Formula  Space group  System  Theory  Remark  Highest-frequency Γ mode without LO–TO splitting [cm⁻¹]
Sc₂SSe₂  Immm, No. 71  -  PET-OMat-S (machine-learned potential)  without LO-TO splitting  285
SrGeF₆  Fm3̄m, No. 225  -  SevenNet-0 (machine-learned potential)  without LO-TO splitting  623
SrHfF₆  R3̄, No. 148  -  PET-MAD-S 1.6 (machine-learned potential)  without LO-TO splitting  624
TiIrGa  P63/mmc  -  DFT-PBEsol  without LO-TO splitting  321
MnAg₂Sn  Fm3̄m, No. 225  -  PET-OMat-S (machine-learned potential)  without LO-TO splitting  137
PtCoNi4  Pmmm  -  MACE-MPA-0 (machine-learned potential)  without LO-TO splitting  248
Sr₂AuGa  R3m, No. 160  -  PET-OMat-S (machine-learned potential)  without LO-TO splitting  162
Pd₂CuSn  P4/mmm, No. 123  at 4 GPa  optB88-vdW  without LO-TO splitting  195
Zr₃Pt₂Si₄  C2/m, No. 12  -  PET-OMat-S (machine-learned potential)  without LO-TO splitting  452
BaSrPCl  R3m, No. 160  -  PET-MAD-S 1.6 (machine-learned potential)  without LO-TO splitting  236
Ta2Co7  C2/m  -  MACE-MPA-0 (machine-learned potential)  without LO-TO splitting  360
SrRuO3  P63mc  -  MACE-MPA-0 (machine-learned potential)  without LO-TO splitting  634
InAl₄P₄Sb  Imm2, No. 44  -  DFT-PBEsol  without LO-TO splitting  435
Pb₄Zn₂Se₅Te  P3̄m1, No. 164  -  hybrid DFT (HSE06)  without LO-TO splitting  162
Ta₃Nb₇  C2/m, No. 12  -  PET-MAD-S 1.6 (machine-learned potential)  without LO-TO splitting  176
Np  P4/nmm, No. 129  +3.6% biaxial strain in the (001) plane  DFT-PBEsol  without LO-TO splitting  125